Na₂O₂Sr (space group P-3m1); evGW0; theoretical bandgap: 5.48 eV